HISS predicts that a near-interface Si dangling bond backed by three Si, HfO2 on Si(001) (0.7 Å into the Si from interface 2, the lower (001) face of Si against HfO2, total charge 0, reaction: Si• + HCl → Si-Cl + H) (remark: one path at one site in one model; the bonds that change differ from those named; an end point may not be fully relaxed; not checked against measurements) has an asymptotic reaction energy (separated reactants to separated products) of 0.25 eV.
LC-ωPBE gives the •Si≡N3 defect near the interface of Si3N4 on polar-face Al0.25Ga0.75N (1.0 Å into the amorphous Si3N4 from interface 2, the N face, (000-1), of Al0.25Ga0.75N against Si3N4, total charge 0, reaction: Si• + HCl → Si-Cl + H) (remark: one path at one site in one model; the dangling bond's spin starts on another atom; not checked against measurements) an asymptotic reaction energy (separated reactants to separated products) of 0.58 eV.